First-principles data

- ZrTi$_2$NiPd$_3$As$_4$ in Pm: r2SCAN unscreened plasma frequency 0.88 eV, square root of the mean-square Fermi velocity 1.74 ×10⁵ m/s, product of electrical resistivity ρ and carrier mean free path λ 125 ×10⁻¹⁶ Ω m², minimum plasma energy ħω_p 0.68 eV, maximum plasma energy ħω_p 1.03 eV, resistivity scaling figure of merit ρλ for the best axis 98.2 ×10⁻¹⁶ Ω m²
- Mg$_6$Ag$_{10}$In in P$\bar{3}$1m: r2SCAN unscreened plasma frequency 6.71 eV, square root of the mean-square Fermi velocity 10.2 ×10⁵ m/s, product of electrical resistivity ρ and carrier mean free path λ 11.8 ×10⁻¹⁶ Ω m², minimum plasma energy ħω_p 6.65 eV, maximum plasma energy ħω_p 6.81 eV, resistivity scaling figure of merit ρλ for the best axis 11.5 ×10⁻¹⁶ Ω m²
- MgRhAuZn in Pmmm: r2SCAN unscreened plasma frequency 5.11 eV, square root of the mean-square Fermi velocity 8.14 ×10⁵ m/s, product of electrical resistivity ρ and carrier mean free path λ 15.9 ×10⁻¹⁶ Ω m², minimum plasma energy ħω_p 4.14 eV, maximum plasma energy ħω_p 5.98 eV, resistivity scaling figure of merit ρλ for the best axis 10.9 ×10⁻¹⁶ Ω m²
- Ca4Au3Sn in R-3m: r2SCAN unscreened plasma frequency 4.48 eV, square root of the mean-square Fermi velocity 7.41 ×10⁵ m/s, product of electrical resistivity ρ and carrier mean free path λ 19.9 ×10⁻¹⁶ Ω m², minimum plasma energy ħω_p 4.44 eV, maximum plasma energy ħω_p 4.57 eV, resistivity scaling figure of merit ρλ for the best axis 19.5 ×10⁻¹⁶ Ω m²
- LaMgAg$_4$Zn$_2$ in R$\bar{3}$m: r2SCAN unscreened plasma frequency 5.35 eV, square root of the mean-square Fermi velocity 6.08 ×10⁵ m/s, product of electrical resistivity ρ and carrier mean free path λ 11.9 ×10⁻¹⁶ Ω m², minimum plasma energy ħω_p 3.95 eV, maximum plasma energy ħω_p 5.93 eV, resistivity scaling figure of merit ρλ for the best axis 10.0 ×10⁻¹⁶ Ω m²
- EuC$_2$ in I4/mmm: r2SCAN unscreened plasma frequency 1.15 eV, square root of the mean-square Fermi velocity 0.98 ×10⁵ m/s, product of electrical resistivity ρ and carrier mean free path λ 49.2 ×10⁻¹⁶ Ω m², minimum plasma energy ħω_p 0.83 eV, maximum plasma energy ħω_p 1.28 eV, resistivity scaling figure of merit ρλ for the best axis 36.7 ×10⁻¹⁶ Ω m²
- MnNiAu in Imm2: r2SCAN unscreened plasma frequency 3.67 eV, square root of the mean-square Fermi velocity 4.76 ×10⁵ m/s, product of electrical resistivity ρ and carrier mean free path λ 18.7 ×10⁻¹⁶ Ω m², minimum plasma energy ħω_p 2.30 eV, maximum plasma energy ħω_p 4.40 eV, resistivity scaling figure of merit ρλ for the best axis 14.2 ×10⁻¹⁶ Ω m²
- Y$_{11}$Ir$_4$In$_9$ in Cmmm: r2SCAN unscreened plasma frequency 3.07 eV, square root of the mean-square Fermi velocity 4.06 ×10⁵ m/s, product of electrical resistivity ρ and carrier mean free path λ 25.2 ×10⁻¹⁶ Ω m², minimum plasma energy ħω_p 1.56 eV, maximum plasma energy ħω_p 4.60 eV, resistivity scaling figure of merit ρλ for the best axis 12.9 ×10⁻¹⁶ Ω m²
- HfZrN in P3m1: r2SCAN unscreened plasma frequency 3.93 eV, square root of the mean-square Fermi velocity 3.39 ×10⁵ m/s, product of electrical resistivity ρ and carrier mean free path λ 11.9 ×10⁻¹⁶ Ω m², minimum plasma energy ħω_p 3.83 eV, maximum plasma energy ħω_p 4.12 eV, resistivity scaling figure of merit ρλ for the best axis 11.0 ×10⁻¹⁶ Ω m²
- CaPd$_6$Ga$_{12}$ in R$\bar{3}$m: r2SCAN unscreened plasma frequency 2.74 eV, square root of the mean-square Fermi velocity 4.81 ×10⁵ m/s, product of electrical resistivity ρ and carrier mean free path λ 34.0 ×10⁻¹⁶ Ω m², minimum plasma energy ħω_p 2.68 eV, maximum plasma energy ħω_p 2.85 eV, resistivity scaling figure of merit ρλ for the best axis 29.7 ×10⁻¹⁶ Ω m²
- Y$_2$Rh$_5$Zn$_2$Sn in P4/mbm: r2SCAN unscreened plasma frequency 3.92 eV, square root of the mean-square Fermi velocity 4.52 ×10⁵ m/s, product of electrical resistivity ρ and carrier mean free path λ 15.2 ×10⁻¹⁶ Ω m², minimum plasma energy ħω_p 2.91 eV, maximum plasma energy ħω_p 5.39 eV, resistivity scaling figure of merit ρλ for the best axis 8.49 ×10⁻¹⁶ Ω m²
- BaSr2InN in P4/mmm: r2SCAN+rVV10 unscreened plasma frequency 1.73 eV, square root of the mean-square Fermi velocity 2.81 ×10⁵ m/s, product of electrical resistivity ρ and carrier mean free path λ 51.4 ×10⁻¹⁶ Ω m², minimum plasma energy ħω_p 1.43 eV, maximum plasma energy ħω_p 2.21 eV, resistivity scaling figure of merit ρλ for the best axis 33.9 ×10⁻¹⁶ Ω m²
- RhPd2Zn3 in P4/mmm: r2SCAN unscreened plasma frequency 5.55 eV, square root of the mean-square Fermi velocity 8.59 ×10⁵ m/s, product of electrical resistivity ρ and carrier mean free path λ 14.6 ×10⁻¹⁶ Ω m², minimum plasma energy ħω_p 5.28 eV, maximum plasma energy ħω_p 5.68 eV, resistivity scaling figure of merit ρλ for the best axis 13.2 ×10⁻¹⁶ Ω m²
- Ba3Ag4 in C2/m: r2SCAN unscreened plasma frequency 2.63 eV, square root of the mean-square Fermi velocity 3.64 ×10⁵ m/s, product of electrical resistivity ρ and carrier mean free path λ 28.5 ×10⁻¹⁶ Ω m², minimum plasma energy ħω_p 2.24 eV, maximum plasma energy ħω_p 3.03 eV, resistivity scaling figure of merit ρλ for the best axis 23.3 ×10⁻¹⁶ Ω m²
- Sr4Pt3Ga in Pmm2: r2SCAN unscreened plasma frequency 3.08 eV, square root of the mean-square Fermi velocity 5.28 ×10⁵ m/s, product of electrical resistivity ρ and carrier mean free path λ 29.6 ×10⁻¹⁶ Ω m², minimum plasma energy ħω_p 1.79 eV, maximum plasma energy ħω_p 3.86 eV, resistivity scaling figure of merit ρλ for the best axis 19.6 ×10⁻¹⁶ Ω m²
- Sr$_2$Pd$_6$AlP in R$\bar{3}$m: r2SCAN unscreened plasma frequency 0.77 eV, square root of the mean-square Fermi velocity 3.09 ×10⁵ m/s, product of electrical resistivity ρ and carrier mean free path λ 331 ×10⁻¹⁶ Ω m², minimum plasma energy ħω_p 0.64 eV, maximum plasma energy ħω_p 0.83 eV, resistivity scaling figure of merit ρλ for the best axis 287 ×10⁻¹⁶ Ω m²
- VRh$_4$CuGa$_2$ in P4/mmm: r2SCAN unscreened plasma frequency 2.99 eV, square root of the mean-square Fermi velocity 3.61 ×10⁵ m/s, product of electrical resistivity ρ and carrier mean free path λ 21.5 ×10⁻¹⁶ Ω m², minimum plasma energy ħω_p 2.79 eV, maximum plasma energy ħω_p 3.35 eV, resistivity scaling figure of merit ρλ for the best axis 17.1 ×10⁻¹⁶ Ω m²
- ThAg3I2Br6 in C2/m: r2SCAN+rVV10 unscreened plasma frequency 1.24 eV, square root of the mean-square Fermi velocity 1.68 ×10⁵ m/s, product of electrical resistivity ρ and carrier mean free path λ 58.2 ×10⁻¹⁶ Ω m², minimum plasma energy ħω_p 1.10 eV, maximum plasma energy ħω_p 1.37 eV, resistivity scaling figure of merit ρλ for the best axis 50.9 ×10⁻¹⁶ Ω m²
- Ni3MnSe6 in R3: r2SCAN unscreened plasma frequency 1.57 eV, square root of the mean-square Fermi velocity 2.26 ×10⁵ m/s, product of electrical resistivity ρ and carrier mean free path λ 49.7 ×10⁻¹⁶ Ω m², minimum plasma energy ħω_p 1.50 eV, maximum plasma energy ħω_p 1.71 eV, resistivity scaling figure of merit ρλ for the best axis 44.0 ×10⁻¹⁶ Ω m²
- NbCoRuGa in F-43m: r2SCAN unscreened plasma frequency 2.81 eV, square root of the mean-square Fermi velocity 3.46 ×10⁵ m/s, product of electrical resistivity ρ and carrier mean free path λ 22.3 ×10⁻¹⁶ Ω m²
- V$_4$IrGaC$_2$ in P$\bar{6}$m2: r2SCAN unscreened plasma frequency 3.39 eV, square root of the mean-square Fermi velocity 3.18 ×10⁵ m/s, product of electrical resistivity ρ and carrier mean free path λ 14.6 ×10⁻¹⁶ Ω m², minimum plasma energy ħω_p 1.96 eV, maximum plasma energy ħω_p 3.91 eV, resistivity scaling figure of merit ρλ for the best axis 11.4 ×10⁻¹⁶ Ω m²
- Au$_{12}$In$_5$Si$_2$ in C2/m: r2SCAN unscreened plasma frequency 4.05 eV, square root of the mean-square Fermi velocity 7.37 ×10⁵ m/s, product of electrical resistivity ρ and carrier mean free path λ 23.8 ×10⁻¹⁶ Ω m², minimum plasma energy ħω_p 3.76 eV, maximum plasma energy ħω_p 4.42 eV, resistivity scaling figure of merit ρλ for the best axis 21.2 ×10⁻¹⁶ Ω m²
- Mg$_{16}$Al$_{12}$Sb in Cm: r2SCAN unscreened plasma frequency 3.47 eV, square root of the mean-square Fermi velocity 5.24 ×10⁵ m/s, product of electrical resistivity ρ and carrier mean free path λ 23.9 ×10⁻¹⁶ Ω m², minimum plasma energy ħω_p 3.39 eV, maximum plasma energy ħω_p 3.57 eV, resistivity scaling figure of merit ρλ for the best axis 22.3 ×10⁻¹⁶ Ω m²
- Sc$_3$MnGa$_3$ in C2/m: r2SCAN unscreened plasma frequency 2.26 eV, square root of the mean-square Fermi velocity 2.86 ×10⁵ m/s, product of electrical resistivity ρ and carrier mean free path λ 30.4 ×10⁻¹⁶ Ω m², minimum plasma energy ħω_p 1.44 eV, maximum plasma energy ħω_p 2.95 eV, resistivity scaling figure of merit ρλ for the best axis 19.1 ×10⁻¹⁶ Ω m²